First-principles data

Formula; Case; Theory; Remark; Length of the shortest bond from zinc to surface oxygen [Å]; Length of the longest bond from zinc to surface oxygen [Å]; Vertical offset Δz from the highest non-H atom of the pre-adsorption surface [Å]
hydroxylated β-Ga2O3(010), with 5.8 terminal OH and 5.8 bridging OH per nm²; Zn atom (bonded to 4 O of the surface) of the adsorbed product of the step O-H* + O-ZnEt* → (O)2Zn* + C2H6 (earlier: ZnEt2 binds at O-H and loses Et as C2H6), coverage 0.73 per nm²; r2SCAN+rVV10; the product may have lower forms; 1.91; 1.98; -0.5